Calculated properties

At the LAK level, a copper dopant on a palladium site (CuPd) in PdAu (space group P4/nmm) (1 in every 16 substituted) (remark: doubtful: it includes the strain energy of another functional's geometry) shows a ΔE_sub of -0.2 eV.
According to GGA-PBE, Na2TaNbO6 (space group R3) has a density of 5.188 g/cm3, an average nearest-neighbor distance of 2.010 Å, a lattice parameter a of 5.382 Å, a unit-cell parameter c of 15.92 Å, an average distance between Nb and its 3 nearest neighbours of 1.911 Å and an average distance between Ta and its 3 nearest neighbours of 1.916 Å.